DFT results

[r2SCAN shifted to the HSE06 gap + SOC] LaNpO6Rb2 in Fm-3m: static refractive index n(0) = 2.00, optical dielectric constant = 3.99, refractive index n (λ = 589 nm) = 2.06, absorption threshold for vertical transitions at α = 1 μm⁻¹ = 3.22 eV, calculated onset energy in excess of the band gap E_g = 0.52 eV, absorption threshold for vertical transitions at α = 10 μm⁻¹ = 4.41 eV